Task: estimate the DFT-r2SCAN result for CrOCl (Pmmn) (bands: r2scan).
Answer: frontier d-electron bandwidth W 1.88 eV, maximum hopping amplitude t_max of the frontier d bands 0.144 eV and frontier d-level spread 0.24 eV